DFT results

| Compound | Space group | System | Method | Remark | Result |
|---|---|---|---|---|---|
| Au2HgSiS2Se2 | Fmm2 | - | r²SCAN | - | lowest optical-branch frequency at the BZ center (negative for an imaginary mode) -33.68 cm-1 |
| LaInOSe2 | P4/nmm | - | GGA-PBEsol | - | electron band mass 1.08 m_e |
| Pb3CdSe4 | Amm2 | pressurized to 3 GPa | TASK | doubtful | optical extinction coefficient at a wavelength of 589 nm 0.186 |
| LaY2B6 | R-3m | +1% isotropic strain within the (0001) plane | mBEEF | - | mean density of states in a window of roughly ±0.2 eV centred on EF 0.419 states/eV per atom; strain energy 1.811 meV atom⁻¹; ⟨σ∥⟩ (tension positive) 2.334 GPa |
| Ti3VRu2Si4 | Amm2 | under uniaxial strain of +3% in the [010] direction | PBEsol+DMFT | - | largest screened d-shell local moment in the paramagnetic phase 0.827 Bohr magnetons; max. instantaneous d moment 2.051 Bohr magnetons; quasiparticle mass enhancement 1.454 |
| MnCo2Mg3 | P4/mmm | lattice fixed to that of MnCo2Tl3 | GGA-PBEsol | - | compression modulus 26 GPa |
| Ga2In4P5As | P3m1 | - | r²SCAN | - | volume per atom 24.3 A^3/atom |
| PdNi2 | C2/m | lattice fixed to that of CoNi2 | PBEsol+DMFT | - | computed band gap Eg 0.00 eV |
| Mg2Au2Ga | Fdd2 | - | PET-MAD-S 1.6 (machine-learned potential) | - | Debye temperature ΘD from the average sound velocity 194.0 K |
| MgHg7S4Se4 | P3m1 | +1.2% isotropic strain within the (11-20) plane | GGA-PBEsol | - | volume per atom 27.2 A^3/atom |
| CSe2 | P42/mnm | P41212 starting geometry | DFT-LDA | doubtful: it includes the strain energy of another functional's geometry | energy per atom referenced to the P42/mnm structure -3.67 meV atom⁻¹ |
| Fe8Co3Pt2Ni3 | Amm2 | +0.8% isotropic strain within the (100) plane | GGA-PBEsol | - | net magnetic moment μ 1.77 μB/atom |
| NaSnCl3 | Pm | - | HSE | - | computed minimum vertical band gap 4.365 eV |
| cubic inverse perovskite Ca3GeO | - | - | HSE | - | photon energy at which the absorption coefficient reaches 10 μm⁻¹ 1.552 eV; optical reflectance for 589 nm light 34.26 %; real refractive index (589 nm) 3.461; optical extinction coefficient at a wavelength of 589 nm 1.075; real refractive index (193 nm) 0.880; optical extinction coefficient at a wavelength of 193 nm 1.436 |
| Sn5SeTe4 | R-3m | - | HSE | - | computed band gap Eg 0.00 eV |
| In2GaPSb2 | I-4m2 | - | MACE-MPA-0 (machine-learned potential) | - | elastic stiffness coefficient c44 31.58 GPa; Voigt-Reuss-Hill Poisson ratio ν_VRH 0.306; calculated Vickers hardness (empirical relation) 3.348 GPa; vL (polycrystal) 3.909 km/s; polycrystalline transverse sound velocity 2.068 km/s; Debye temperature ΘD from the average sound velocity 219.9 K |
| Pb2HfS4 | Pbam | - | DD-RSH-CAM | - | computed minimum vertical band gap 2.058 eV |
| NaTlIn2Cl4 | P2/m | - | GGA-PBEsol | doubtful | hole effective mass (harmonic mean over directions) 0.317 m_e |
| Fe2Pd | P-3m1 | - | r²SCAN | - | mean density of states in a window of roughly ±0.2 eV centred on EF 0.859 states/eV per atom; spin polarisation near the Fermi level -68.38 %; max. atomic spin moment ms 3.249 Bohr magnetons |
| Ni12AlAgCu2 | P-1 | +1.5% isotropic strain within the (010) plane | r²SCAN | - | unit cell dimension a 4.385 angstrom; cell length b 6.557 angstrom; unit-cell parameter c 6.750 angstrom; volumetric mass density 8.873 g/cm³; mean NN distance 2.448 angstrom; minimum distance from Ag to its nearest neighbors 2.544 angstrom |
| LaRhZn | P-62m | - | r²SCAN | - | volumetric mass density 8.223 g/cm³; mean NN distance 2.804 angstrom; unit cell dimension a 7.270 angstrom; unit-cell parameter c 4.066 angstrom; mean distance between the Rh site and its first-shell neighbors 2.869 angstrom |
| Mg4InSe5 | I4/mmm | - | MS0 | - | computed band gap Eg 0.00 eV |
| SrNi2Ga2 | I4/mmm | - | OFR2 | doubtful: it includes the strain energy of another functional's geometry | E_f -0.40 eV per atom |
| LaTiAl2O6 | P4/mmm | on the lattice of LaYAl2O6 | HSE | - | net magnetic moment μ 0.10 μB/atom |